BN (F-43m), vacancy–magnesium defect pair (V_{N}–Mg_{B}), charge -2, atom: B with 1 N at 1.55 Å, 2 B at 1.86 to 1.87 Å and 1 Mg at 2.03 Å, 1.0 Å from the defect
functional: r2SCAN meta-GGA
remark: the ground state's spin is unsure
Bader charge of B (ground state): 0.68 e
change in the Bader charge of B (from the perfect crystal): -1.51 e